First-principles data

| Compound | Symmetry | Functional | Remark | Result |
|---|---|---|---|---|
| Zn$_{4}$S$_{2}$SeTe | R3m | GGA-PBE | doubtful: the gap is so narrow that the bands may be inverted | average electron effective mass 0.10 m0 |
| AlB$_{2}$N$_{3}$ | Fmm2 | PET-MAD-S 1.6 (machine-learned potential) | doubtful: it includes the strain energy of another functional's geometry | heat of formation -1.07 eV atom⁻¹ |